rVV10 run on C₁₄H₈CuN₆O₂ [P-1], at 3 GPa finished: total magnetic moment per atom = 0.03 μ_B/atom
LDA+U run on Ba2CoZnO2S2 [P3m1] finished: total magnetic moment per atom = 0.38 μ_B/atom
PBEsol run on OsTlI6 [R-3m] finished: total magnetic moment per atom = 0.00 μ_B/atom
r²SCAN run on CsCl-type MnPd, -1% biaxial strain in the (111) plane (remark: not the ground state) finished: total magnetic moment per atom = 2.28 μ_B/atom